Computed values

## TeZn, point defect Feᵢ
r2SCAN+rVV10 with HSE06 band edges results
remark: a lower state may be missing; the guest may have taken a host atom's site; such peaks were too low in GaN
peak photon energy emitted if hole capture by the 0 charge state is radiative: 1.12 eV

## B4C (Cm), interstitial Ar
r2SCAN with HSE06 band edges results
remark: the carriers may be the host's own; a lower state may be missing; the guest may have taken a host atom's site; such peaks were too low in GaN
E_em (radiative e⁻ capture, initial charge +2): 1.71 eV

## ordered Ga₀.₈₇₅Al₀.₁₂₅As (F4̄3m), point defect Fe_Al, alloy with ordered site occupancies
r2SCAN with HSE06 band edges results
remark: such peaks were too low in GaN; this method missed its lab check on levels
E_em (radiative e⁻ capture, initial charge 0): 0.67 eV

## monoclinic O₂Zr, point defect Bᵢ
r2SCAN with HSE06 band edges results
remark: a lower state may be missing; such peaks were too low in GaN
peak photon energy emitted if hole capture by the -3 charge state is radiative: 3.64 eV

## orthorhombic MoO₃, point defect Cuᵢ
r2SCAN+rVV10 with HSE06 band edges results
remark: a lower state may be missing; such peaks were too low in GaN
peak photon energy emitted if hole capture by the +1 charge state is radiative: 1.01 eV

## ordered Ga₀.₂₅Al₀.₇₅P (P4̄3m), vanadium substitutional on aluminum, alloy with ordered site occupancies
r2SCAN with HSE06 band edges results
remark: such peaks were too low in GaN; this method missed its lab check on levels
E_em (radiative e⁻ capture, initial charge +1): 1.77 eV

## ordered Mg₀.₂₅Zn₀.₇₅Se (P4̄3m), point defect Cr_Zn, alloy with ordered site occupancies
r2SCAN with HSE06 band edges results
remark: such peaks were too low in GaN; this method missed its lab check on levels
E_em (radiative e⁻ capture, initial charge +1): 1.39 eV

## Al₃N₄Y (Cm), point defect Ruᵢ, alloy with ordered site occupancies
r2SCAN with HSE06 band edges results
remark: a lower state may be missing; the guest may have taken a host atom's site; such peaks were too low in GaN
E_em (radiative e⁻ capture, initial charge +2): 1.05 eV